Computed values

r2SCAN predicts that a Hf dopant on an Y site (Hf_{Y}) (next to 5 P and 1 Se) in Y4P3Se [I4/mmm, No. 139] (on 1 of 16 sublattice sites) has a lattice constant a of 5.661 Å, a lattice constant c of 11.35 Å, a mean distance from the doped site to its 6 nearest neighbours of 2.744 Å and a change in volume per atom of -1.541 %. LDA gives a free-standing 2D crystal of CoTeI [P21/m, No. 11] (N = 2 layers) an ionization energy of 4.9 eV.